{"compound": "trigonal InTmSrBr6", "space_group": "P-31c", "method": "r2SCAN+rVV10", "average volume per atom [A^3/atom]": 36.4}
{"compound": "hexagonal Dy5Si3B", "space_group": "P63/mcm", "method": "DFT-r2SCAN", "average volume per atom [A^3/atom]": 22.2}
{"compound": "tetragonal Rh3Ti2", "space_group": "I4/mmm", "method": "DFT-r2SCAN", "average volume per atom [A^3/atom]": 14.7}
{"compound": "tetragonal Pt9RuMn2", "space_group": "P4/mmm", "method": "DFT-r2SCAN", "average volume per atom [A^3/atom]": 15.1}
{"compound": "tetragonal Sr4OF6", "space_group": "P42/nmc", "method": "DFT-r2SCAN", "average volume per atom [A^3/atom]": 17.6}
{"compound": "tetragonal Th4Si2AsSe", "space_group": "I4/mmm", "method": "r2SCAN+rVV10", "average volume per atom [A^3/atom]": 27.0}
{"compound": "PrPm3Sm2N6", "space_group": "C2/m", "method": "DFT-r2SCAN", "average volume per atom [A^3/atom]": 16.6}
{"compound": "monoclinic ReCuBr6", "space_group": "C2/m", "method": "r2SCAN+rVV10", "average volume per atom [A^3/atom]": 27.0}
{"compound": "tetragonal Pt5NpSi", "space_group": "P4/mmm", "method": "DFT-r2SCAN", "average volume per atom [A^3/atom]": 16.8}
{"compound": "monoclinic ordered K0.4Na0.6H", "space_group": "C2/m", "method": "DFT-r2SCAN", "average volume per atom [A^3/atom]": 17.3}
{"compound": "orthorhombic SnAl2Ir2RhY3", "space_group": "Amm2", "method": "DFT-r2SCAN", "average volume per atom [A^3/atom]": 19.7}
{"compound": "Cs2LiCeBr6", "space_group": "Fm-3m", "method": "r2SCAN+U", "average volume per atom [A^3/atom]": 35.8}
{"compound": "cubic Zn3Pd2Si", "space_group": "Fd-3m", "method": "DFT-r2SCAN", "average volume per atom [A^3/atom]": 14.6}
{"compound": "tetragonal CuScY2", "space_group": "P4mm", "method": "DFT-r2SCAN", "average volume per atom [A^3/atom]": 25.1}
{"compound": "tetragonal AlPdY2", "space_group": "P4/mmm", "method": "DFT-r2SCAN", "average volume per atom [A^3/atom]": 22.6}
{"compound": "monoclinic C14H8I2N4", "space_group": "P21/c", "method": "r2SCAN+rVV10", "average volume per atom [A^3/atom]": 13.4}